DFT results

compound  case  theory  remark  C_Q (e²qQ/h) of ¹⁷O [MHz]  EFG tensor asymmetry
a-InGaZnO$_4$ at a low density of 4.75 g/cm³  O atom (bonded to 2 Ga and 1 Zn; 3.98 Å from the defect) at interstitial H (charge -1; as H on metal; nearest metals Ga at 1.6 Å, Zn at 2.4 Å, Ga at 3.3 Å, Zn at 3.4 Å and Zn at 3.5 Å)  DFT-r2SCAN  such values missed their lab check; a learned potential made the glass; usually not the lowest form at this charge  4.97  0.31